the reaction Ir(EtCp)(chd)* → Ir(cyclo[CH2CHCHCHCHCH])(EtCp)* + H* on Ir(111) precovered with 5.0 O per nm² (1.61 nm² cell, chd: 1,3-cyclohexadiene) was studied in harmonic transition-state theory on rev-vdW-DF2 (remark: this method missed its lab check on clean surfaces' barriers; an adsorbed state may be short-lived; may be too fast, as any rise to the separated fragments isn't counted), where its log10 of the forward rate constant in s⁻¹ (200 °C) equals 8.4, its log10 of the forward rate constant in s⁻¹ (300 °C) equals 9.2 and its log10 of the forward rate constant in s⁻¹ (400 °C) equals 9.7.
Within harmonic transition-state theory on rev-vdW-DF2, the reaction MoO2Br2* → MoO2Br* + Br* on Mo(110) precovered with 14.3 Zn per nm² (1.12 nm² cell) (remark: this method missed its lab check on clean surfaces' barriers; may be too fast, as any rise to the separated fragments isn't counted) is found to have a log10 of the forward rate constant in s⁻¹ (200 °C) of 12.4, a log10 of the forward rate constant in s⁻¹ (300 °C) of 12.4 and a log10 of the forward rate constant in s⁻¹ (400 °C) of 12.5.
Within harmonic transition-state theory on optB88-vdW//rev-vdW-DF2, CH<sub>3</sub>CH<sub>2</sub>OH* → CH<sub>3</sub>CH<sub>2</sub>O* + H* on Ru(0001) already carrying 2.9 × 10¹⁴ PF<sub>3</sub>/cm² (1.02 nm² cell) (remark: the same calculation in rev-vdW-DF2 missed its lab check on clean surfaces' barriers) is found to have a log10 of the forward rate constant in s⁻¹ (200 °C) of 6.3, a log10 of the forward rate constant in s⁻¹ (300 °C) of 7.5, a log10 of the forward rate constant in s⁻¹ (400 °C) of 8.4 and a log10 of the backward rate constant in s⁻¹ (300 °C, per site at unit coverages) of 2.3.
Within harmonic transition-state theory on rev-vdW-DF2, the Langmuir–Hinshelwood step Al(CH3CH(CH2)CH3)3* + RuCl4* → Al(CH3CH(CH2)CH3)3Cl* + RuCl3* on the Al-terminated RuAl(100) slab (remark: this method missed its lab check on barriers; a lower minimum lies just before the saddle; further bonds break past the saddle) is found to have a log10 of the forward rate constant in s⁻¹ (200 °C, per site at unit coverages) of 7.8, a log10 of the forward rate constant in s⁻¹ (300 °C, per site at unit coverages) of 8.6 and a log10 of the forward rate constant in s⁻¹ (400 °C, per site at unit coverages) of 9.2.
CHC(CF<sub>3</sub>)O* → CC(CF<sub>3</sub>)O* + H* on Rh(100) was studied in harmonic transition-state theory on RPBE//rev-vdW-DF2, where its log10 of the forward rate constant in s⁻¹ (200 °C) equals 6.2, its log10 of the forward rate constant in s⁻¹ (300 °C) equals 7.5, its log10 of the forward rate constant in s⁻¹ (400 °C) equals 8.4 and its log10 of the backward rate constant in s⁻¹ (300 °C, per site at unit coverages) equals 6.9.
AlH<sub>2</sub>–acetylacetonate bond scission, AlH<sub>2</sub>(acac)* → AlH<sub>2</sub>* + acac*, on the aluminum-terminated NiAl(100) surface (acac: acetylacetonate) was studied in harmonic transition-state theory on rev-vdW-DF2 (remark: this method missed its lab check on barriers; a bond is so stretched that an adsorbate may be little more than its pieces), where its log10 of the forward rate constant in s⁻¹ (200 °C) equals 4.0, its log10 of the forward rate constant in s⁻¹ (300 °C) equals 5.7 and its log10 of the forward rate constant in s⁻¹ (400 °C) equals 6.9.
Within harmonic transition-state theory on RPBE//rev-vdW-DF2, adsorbed cyclo[CH(SiH)CHCHCHCH] → adsorbed cyclopentadienyl + adsorbed SiH on MoSi<sub>2</sub>(110) in its tetragonal form, Mo/Si-terminated is found to have a log10 of the forward rate constant in s⁻¹ (200 °C) of 7.8, a log10 of the forward rate constant in s⁻¹ (300 °C) of 8.9, a log10 of the forward rate constant in s⁻¹ (400 °C) of 9.6 and a log10 of the backward rate constant in s⁻¹ (300 °C, per site at unit coverages) of 8.4.
Within harmonic transition-state theory on RPBE//rev-vdW-DF2, the reaction SiF2I2* → SiFI2* + F* on Si-terminated HfSi(210) (axes b < c < a) (remark: an adsorbate has partly split; it probably has a faster way to split) is found to have a log10 of the forward rate constant in s⁻¹ (200 °C) of 5.3, a log10 of the forward rate constant in s⁻¹ (300 °C) of 6.7 and a log10 of the forward rate constant in s⁻¹ (400 °C) of 7.6.